Computed values

With DFT (r2SCAN), we obtain for tetragonal SrMnRhGe₂ [I4̄m2, tetragonal] an energy of formation of -0.6 eV per atom.